## Zr<sub>2</sub>CoPt [Pmc2<sub>1</sub>]
r2SCAN results
Debye temperature from elastic constants: 261.9 K

## K<sub>2</sub>MnHgCl<sub>6</sub> (110) surface [P-1], d<sub>slab</sub> = 10.8 Å
HSE06 results
remark: not the ground state
valence band maximum below the vacuum level: 7.18 eV

## Nb2V3Fe [R-3m], Co substituting for Fe, 1 in 4
r2SCAN results
cell length a: 5.008 angstrom
c-axis length: 11.99 angstrom
mean distance between the dopant and its 6 nearest neighbours: 2.488 angstrom
per-atom volume change ΔV/V<sub>0</sub>: -0.042 %

## NaAgZn2In2S6 [Pm]
PBEsol results
average volume per atom: 22.9 A^3/atom